When C14H14Cl2Sn in C2/c is calculated with r²SCAN+rVV10 shifted to the HSE06 gap, the index of refraction along b at a wavelength of 589 nm is 1.83, the refractive index (589 nm, 15° from c) is 1.92 and the refractive index at 589 nm for light polarized at 18° to a is 2.06.